crystal	space group	experimental value	method	remark	formation enthalpy [eV atom⁻¹]
ferroelectric LiNbO3	R3c	formation enthalpy = -1365.2 kJ/mol (hexagonal, 298 K)	DFT (PBEsol)	-	-2.63
In2GaBSbP3	Pmm2	-	DFT (PBEsol)	-	-0.04
Rb2MgCl4	I4/mmm	-	DFT (PBEsol)	-	-2.01
Ga₂AuAg₃La₂Mg₂	C2, monoclinic	-	SevenNet-0 (machine-learned potential)	-	-0.39
NbAgCo3Ni	R3m	-	MACE-MPA-0 (machine-learned potential)	-	-0.02
Au₅PtCr₂	I4/mmm, tetragonal	-	r2SCAN+rVV10	-	-0.09
ReVP₂	P3̄m1, trigonal	-	RPA@r2SCAN	-	-0.51
CuSnSb	P3m1	-	SevenNet-l3i5 (machine-learned potential)	doubtful: it relaxed to a cell whose proportions differ from the given one's by over 8%	0.07
As2ZrO5	Cmc21	-	DFT (r2SCAN)	-	-2.10
Al₂B₄As₃Sb₃	P3m1, trigonal	-	PET-MAD-S 1.6 (machine-learned potential)	-	0.03
LuNbSe4	C2/c	-	DFT (LDA)	doubtful: it includes the strain energy of another functional's geometry	-1.02
HfZn5	Cmmm	-	hybrid DFT (HSE06)	-	-0.11
MoTl₆O₁₂	R3̄, rhombohedral	-	SCAN+rVV10	doubtful: it includes the strain energy of another functional's geometry	-1.09
AuNb₂Ta₂	C2/m, monoclinic	-	DFT (r2SCAN)	-	-0.04
Nb₂Si₃C₅	R3m, rhombohedral	-	hybrid DFT (HSE06)	-	-0.05
Ga₅AlTe₆	Cm, monoclinic	-	r2SCAN+D3(BJ)	-	-0.43
AlCdAuTe₃	Cm, monoclinic	-	DFT (PBEsol)	-	-0.27
Mo2TiS3Se3	R3	-	DFT (r2SCAN)	doubtful: it includes the strain energy of another functional's geometry	-0.85
Ti₂HfN₂	Immm, orthorhombic	-	PET-MAD-S 1.6 (machine-learned potential)	-	-1.70
BiCdRbBr₃Cl₃	P1, triclinic	-	SOGGA	-	-1.21
MgZn3S4	Pm	-	PBEsol+D3(BJ)	-	-1.00
Cu₄Ni₆LuLa	P6/mmm, hexagonal	-	N12	-	-0.26
Pb₂CaBr₅Cl	Cm, monoclinic	-	DFT (PBEsol)	-	-1.46
ordered MgVI₀.₅Br₃.₅	Cm, monoclinic	-	r2SCAN+D3(BJ)	not the ground state	-1.62